DFT results

GGA-PBEsol run on TaSi2 in P3_212, trigonal, substitutional Mo on the Si site, sublattice concentration 1/18 finished: energy of substitution = 2.39 eV
GGA-PBEsol run on Ti4O5 in I4/m, (001) surface, 6.2 Å film finished: E_vac − EF = 2.20 eV